{"formula": "GaIn₂Se₃", "sg": "C2/m", "case": "neutral V_Ga, 36-site supercell, all Δμ = 0 relative to the elemental phases", "xc": "r²SCAN+D3(BJ)", "defect formation energy [eV]": 3.4}
{"formula": "V16SiC4", "sg": "C2/m", "case": "neutral V vacancy (site 3 of 6), 42-atom cell, from the pure elements", "xc": "GGA-PBEsol", "defect formation energy [eV]": 2.1}
{"formula": "Ni₄CaAsP₂", "sg": "P4/mmm", "case": "neutral As_P, 32-site supercell, all Δμ = 0 relative to the elemental phases", "xc": "MACE-MPA-0 (machine-learned potential)", "defect formation energy [eV]": 0.6}
{"formula": "In₄NAs₃", "sg": "P2₁", "case": "neutral V_In (site 2 of 4), 32-site supercell, all Δμ = 0 relative to the elemental phases", "xc": "SCAN+rVV10", "remark": "doubtful: it includes the strain energy of another functional's geometry", "defect formation energy [eV]": 2.0}
{"formula": "Ge₆S₃SeTe₂", "sg": "Pm", "case": "neutral V_Se, 48-site supercell, all Δμ = 0 relative to the elemental phases", "xc": "HSE", "remark": "doubtful: it includes the strain energy of another functional's geometry", "defect formation energy [eV]": 2.0}
{"formula": "Al₃In₃P₄Sb₂", "sg": "P1", "case": "neutral Oᵢ, 24-site supercell, all Δμ = 0 relative to the elemental phases", "xc": "optPBE-vdW", "remark": "doubtful: it includes the strain energy of another functional's geometry", "defect formation energy [eV]": -1.9}
{"formula": "HfPd8Al2", "sg": "Immm", "case": "neutral Hf interstitial, 33-atom cell, from the pure elements", "xc": "TM", "remark": "doubtful: it includes the strain energy of another functional's geometry", "defect formation energy [eV]": -1.8}
{"formula": "InTi₃O", "sg": "Cmcm", "case": "neutral Ti_In, 30-site supercell, all Δμ = 0 relative to the elemental phases", "xc": "MACE-MPA-0 (machine-learned potential)", "defect formation energy [eV]": 0.2}
{"formula": "Ti5TaSb2", "sg": "P-4m2", "case": "neutral Ta-on-Sb antisite, 32-atom cell, from the pure elements", "xc": "PET-MAD-S 1.6 (machine-learned potential)", "defect formation energy [eV]": 1.7}
{"formula": "NbTa₂CN₂", "sg": "Cm", "case": "neutral V_N (next to 4 Nb and 2 Ta), 36-site supercell, all Δμ = 0 relative to the elemental phases", "xc": "r²SCAN", "defect formation energy [eV]": 4.1}
{"formula": "AlIn₄P₃As₂", "sg": "Imm2", "case": "neutral Al_P (next to 4 In), 30-site supercell, all Δμ = 0 relative to the elemental phases", "xc": "PET-OMat-S (machine-learned potential)", "defect formation energy [eV]": 2.4}
{"formula": "GaAl3Sb4", "sg": "I-42m", "case": "neutral Sb vacancy, 32-atom cell, from the pure elements", "xc": "LDA", "remark": "doubtful: it includes the strain energy of another functional's geometry", "defect formation energy [eV]": 3.2}
{"formula": "Zn₃CdMg₄O₈", "sg": "P3m1", "case": "neutral V_O (site 2 of 8), 48-site supercell, all Δμ = 0 relative to the elemental phases", "xc": "HSE", "remark": "doubtful: it includes the strain energy of another functional's geometry", "defect formation energy [eV]": 4.8}
{"formula": "RhV₃Hf₂", "sg": "R3̄m", "case": "neutral vanadium-on-hafnium antisite defect, 24-site supercell, all Δμ = 0 relative to the elemental phases", "xc": "PET-OMat-S (machine-learned potential)", "defect formation energy [eV]": 1.1}
{"formula": "Sc₆BSe₅", "sg": "C2/m", "case": "neutral V_Se (site 3 of 3), 36-site supercell, all Δμ = 0 relative to the elemental phases", "xc": "LDA", "remark": "doubtful: it includes the strain energy of another functional's geometry", "defect formation energy [eV]": 4.4}
{"formula": "D019 PtCo₃", "case": "neutral Cᵢ, 24-site supercell, all Δμ = 0 relative to the elemental phases", "xc": "PET-OMat-S (machine-learned potential)", "defect formation energy [eV]": 1.0}
{"formula": "Sc₄AsTe₄", "sg": "C2/m", "case": "neutral V_Te (4-fold site), 27-site supercell, all Δμ = 0 relative to the elemental phases", "xc": "LDA", "remark": "doubtful: it includes the strain energy of another functional's geometry", "defect formation energy [eV]": 3.4}
{"formula": "MgSc2In", "sg": "Cmcm", "case": "neutral Sc vacancy, 32-atom cell, from the pure elements", "xc": "GGA-PBEsol", "defect formation energy [eV]": 1.6}
{"formula": "Nb₃TaAs₂P₂", "sg": "C2", "case": "neutral V_As (site 1 of 2), 32-site supercell, all Δμ = 0 relative to the elemental phases", "xc": "HSE", "remark": "doubtful: it includes the strain energy of another functional's geometry", "defect formation energy [eV]": 4.5}
{"formula": "Pd₈Si₂S", "sg": "P1̄", "case": "neutral V_Pd (13-fold site), 33-site supercell, all Δμ = 0 relative to the elemental phases", "xc": "r²SCAN+D3(BJ)", "remark": "doubtful: it includes the strain energy of another functional's geometry", "defect formation energy [eV]": 1.3}
{"formula": "In₄AuBa₂Ge₃", "sg": "P4̄m2", "case": "neutral In_Ba, 30-site supercell, all Δμ = 0 relative to the elemental phases", "xc": "GGA-PBEsol", "remark": "doubtful: it relaxed to a cell whose proportions differ from the given one's by over 8%", "defect formation energy [eV]": 2.4}
{"formula": "Ga₃NAs₂", "sg": "C222₁", "case": "neutral V_As (site 2 of 2), 24-site supercell, all Δμ = 0 relative to the elemental phases", "xc": "GGA-PBEsol", "remark": "doubtful: it relaxed to a cell whose proportions differ from the given one's by over 8%", "defect formation energy [eV]": 2.3}
{"formula": "BaLaTe2", "sg": "P63/mmc", "case": "neutral La vacancy, 32-atom cell, from the pure elements", "xc": "r²SCAN", "defect formation energy [eV]": 2.0}
{"formula": "Hf4ZnN2S", "sg": "P-6m2", "case": "neutral N vacancy, 32-atom cell, from the pure elements", "xc": "r²SCAN", "remark": "doubtful", "defect formation energy [eV]": 4.1}
{"formula": "ZrIrAs", "sg": "P31m", "case": "neutral As-on-Ir antisite, 27-atom cell, from the pure elements", "xc": "HSE", "remark": "doubtful: it includes the strain energy of another functional's geometry", "defect formation energy [eV]": 1.8}
{"formula": "Cu₇Au₅", "sg": "C2/m", "case": "neutral Oᵢ, 36-site supercell, μ_Au at the Au-rich limit", "xc": "r²SCAN+rVV10", "remark": "doubtful: it includes the strain energy of another functional's geometry", "defect formation energy [eV]": -0.5}
{"formula": "Rh₃Y₇", "sg": "P6₃mc", "case": "neutral V_Y (site 2 of 3), 40-site supercell, μ_Y at the Y-rich limit", "xc": "HSE", "remark": "doubtful: it includes the strain energy of another functional's geometry", "defect formation energy [eV]": 2.8}
{"formula": "ZnMo₂O₄", "sg": "P1̄", "case": "neutral V_Mo (site 2 of 2), 42-site supercell, all Δμ = 0 relative to the elemental phases", "xc": "HSE", "remark": "doubtful: it includes the strain energy of another functional's geometry", "defect formation energy [eV]": 0.4}
{"formula": "Ga₂ZnLa₂", "sg": "C2/m", "case": "neutral V_Ga (9-fold site), 30-site supercell, all Δμ = 0 relative to the elemental phases", "xc": "LDA", "remark": "doubtful: it includes the strain energy of another functional's geometry", "defect formation energy [eV]": 2.1}
{"formula": "Zn₂ScGe", "sg": "P4/mmm", "case": "neutral V_Ge, 32-site supercell, all Δμ = 0 relative to the elemental phases", "xc": "r²SCAN", "remark": "doubtful", "defect formation energy [eV]": 1.9}
{"formula": "Sc3Si5", "sg": "P1", "case": "neutral Si vacancy (3-fold site), 32-atom cell, Si-rich", "xc": "HSE", "remark": "doubtful: it includes the strain energy of another functional's geometry", "defect formation energy [eV]": 1.4}
{"formula": "Cu₃Pt₂Mo₃", "sg": "P4̄m2", "case": "neutral Mo_Cu (next to 4 Cu, 4 Mo and 4 Pt), 32-site supercell, all Δμ = 0 relative to the elemental phases", "xc": "PET-OMAD-S (machine-learned potential)", "defect formation energy [eV]": -0.4}